| Compound | Space group | Case | Method | Remark | Result |
|---|---|---|---|---|---|
| Au1 Ni1(001) surface | P4/nmm, no. 129 | film 13.9 angstroms in thickness | r2SCAN+rVV10 | doubtful | orbital moment of the most magnetic element 0.067 μB |
| manganese disilicide(001) surface | I4/mmm, no. 139 | film 14.6 angstroms in thickness | r2SCAN | doubtful | orbital moment of the most magnetic element 0.005 μB |
| Al1 Co2 Cu2 | I4/mmm, no. 139 | - | PBEsol | - | orbital moment of the most magnetic element 0.020 μB; Poisson's ratio (Hill average) 0.325; longitudinal speed of sound in a polycrystal 5.917 km/s; transverse speed of sound in a polycrystal 3.011 km/s; elastic Debye temperature 449.7 K |